| Crystal | Case | Method | Remark | Bader charge of H [e] |
|---|---|---|---|---|
| H interstitial in amorphous InGaZnO<sub>4</sub> (cooling rate 3 K/ps) | charge 0, with H bonded to Zn at 1.67 Å, Zn at 1.71 Å, and 2.26 Å from the nearest O | r2SCAN | a learned potential made the glass | -0.19 |